{"compound": "polar orthorhombic ZrO₂ with both Sn substitution (3.12% of cation sites) and uncompensated O-site vacancies (3.12% of O sites)", "system": "stress-free, one quasi-random Zr31SnO62 cell, single domain, axis 1 the long one and 3 along the polarization as counted from fluorite", "method": "hybrid DFT (HSE06)", "remark": "not checked against measurements", "piezoelectric charge constant d33 [pm/V]": -1.9, "piezoelectric charge constant d31 [pm/V]": -5.0, "piezoelectric charge constant d32 [pm/V]": -3.4, "piezoelectric charge constant d15 [pm/V]": -6.0, "piezoelectric charge constant d24 [pm/V]": 7.7, "clamped-film piezoelectric coefficient d33,f along c [pm/V]": -4.27}
{"compound": "an isolated pair of neutral S and Cs atoms", "system": "lowest electronic state found, spin-unrestricted", "method": "scalar-relativistic r2SCAN", "⟨S²⟩ value at R = 0.25 Å": 4.75, "⟨S²⟩ value at R = 0.3 Å": 2.15, "⟨S²⟩ value at R = 0.35 Å": 3.75, "⟨S²⟩ value at R = 0.4 Å": 0.76, "⟨S²⟩ value at R = 0.45 Å": 0.76, "⟨S²⟩ value at R = 0.5 Å": 3.76}
{"compound": "gaseous HfEtCl3", "system": "name: trichloro(ethyl)hafnium", "method": "CCSD(T)//ωB97X-D3(BJ)", "remark": "not checked against measurements", "vertical ionization potential [eV]": 9.96, "IE_ad [eV]": 9.12, "vertical electron affinity (VEA) [eV]": 0.07, "AEA [eV]": 0.76, "first VDE of the corresponding monoanion [eV]": 1.76}
{"compound": "reaction Ru(Me-amd)2(CO)2(g) + 4 O2(g) → Ru(s) + 4 CO2(g) + 4 HCN(g) + 2 CO(g) + 7 H2(g)", "system": "Me-amd: N,N'-dimethylacetamidinate", "method": "optB88-vdW//rev-vdW-DF2", "remark": "this method missed its lab check, putting depositions too far uphill", "electronic reaction energy ΔE_r [eV]": -6.62, "Gibbs free energy change at 200 °C for gaseous reactants and products each at 1 bar [eV]": -15.93, "Gibbs free energy change at 300 °C for gaseous reactants and products each at 1 bar [eV]": -17.51, "Gibbs free energy change at 400 °C for gaseous reactants and products each at 1 bar [eV]": -19.10}
{"compound": "bare α-quartz SiO2(0001), closed by siloxane bridges", "system": "band of the symmetric Hf-N stretch of N bonded to two C and Hf (mixed with the rock of CH3 bonded to C; skeletal bend at N bonded to two C and Hf; one mode per cell) at the reacting site after the step Hf(NEtMe)4 → Hf(NEtMe)3* + NEtMe*, 1.4 nm² cell", "method": "r2SCAN+rVV10", "remark": "not checked against measurements; the product may have lower forms", "surface-normal component of the infrared intensity per cell [km/mol]": 5.6}
{"compound": "electron-attachment-induced NH₂ loss from gas-phase GeCl₂(NH₂)₂ giving GeCl₂(NH₂)⁻", "method": "PBE0-D3(BJ)//ωB97X-D3(BJ)", "remark": "not checked against measurements", "0 K thermochemical threshold energy [eV]": 0.50}
{"compound": "gaseous GaMeF2", "system": "name: difluoro(methyl)gallium", "method": "r2SCAN-D4//ωB97X-D3(BJ)", "remark": "not checked against measurements", "IE_ad [eV]": 10.85, "AEA [eV]": 0.93, "first VDE of the corresponding monoanion [eV]": 2.01}
{"compound": "IGZO", "space_group": "#10", "system": "defect pair of an O vacancy defect and Hf substituting for In, with its cations ordered, on the In site with 6 O neighbours at a mean 2.19 Å and the O site with 1 Ga + 3 In neighbours at a mean 2.15 Å, net spin 0 μB at charge +3 and 1 μB at charge +2", "method": "hybrid DFT (HSE06)", "remark": "one charge is never the lowest (negative U); the pair isn't bound at some charges; such values missed their lab check", "E(q = +3, R_eq of q = +2) − E(q = +3, R_eq of q = +3) [eV]": 1.05, "Huang-Rhys parameter for charge state +3, from the relaxed geometry of charge state +2": 44, "effective phonon energy at charge +3, +3/+2 configuration coordinate [meV]": 20, "effective phonon energy at charge +2, +3/+2 configuration coordinate [meV]": 18, "FWHM at 0 K of the luminescence from hole capture by a centre of charge +2 [eV]": 0.45}
{"compound": "O vacancy near the interface of amorphous HfO₂ on single-layer MoS₂", "system": "3.1 Å into the amorphous HfO2 from interface 1, total charge +1, reaction: H in the O vacancy → the vacancy + H on a nearby anion", "method": "r2SCAN+rVV10 + harmonic transition-state theory", "remark": "one path at one site in one model; the products have a lower arrangement; only H's modes are counted; no tunnelling; not checked against measurements", "reverse H/D kinetic isotope effect at 125 °C": 4.0, "reverse H/D kinetic isotope effect at 400 °C": 2.5}
{"compound": "an isolated pair of neutral Sr and Hg atoms", "system": "lowest electronic state found, classical scattering by the repulsive part of the potential, by centre-of-mass energy", "method": "scalar-relativistic PBE0", "remark": "not checked against measurements", "σ_m at 100 eV [Å²]": 5.43, "σ_m at 300 eV [Å²]": 3.46, "σ_m at 1000 eV [Å²]": 1.99, "σ_m at 3000 eV [Å²]": 1.09}
{"compound": "bare TiN(100)", "system": "Si atom (in C3H9Si; bonded to 3 C, and to N of the surface) of reacted SiMe3Cl (split into C3H9Si (on N and Ti) and Cl (on Ti)), coverage 0.86 per nm²", "method": "r2SCAN ΔSCF on r2SCAN+rVV10 geometries", "remark": "its lab check passed, but had no case like this; other products may be lower", "binding energy E_b of the silicon 2p3/2 level with respect to the Fermi energy after calibration to one experimental line [eV]": 101.62}
{"compound": "amorphous In-Ga-Zn-O (In:Ga:Zn = 2:1:1)", "system": "O atom (neighbours In at 2.17 Å (which has 5 O), In at 2.22 Å (6 O), In at 2.27 Å (6 O), In at 2.28 Å (6 O); 4.55 Å from the defect) at an O vacancy holding one H (charge 0; as H on metal; the missing O was bonded to 1 In, 1 Ga and 1 Zn; nearest metals Zn at 2.0 Å, Ga at 2.2 Å, In at 2.2 Å, Ga at 3.0 Å and Zn at 3.5 Å)", "method": "LAK on r2SCAN geometries", "remark": "a learned potential made the glass; the structure isn't a minimum in HSE06; it may ionize in a larger cell; this form is never the stable one in HSE06", "local s spin magnetization inside the PAW sphere [electrons]": 0.003, "p-electron spin moment of the atom within its PAW sphere [electrons]": 0.033}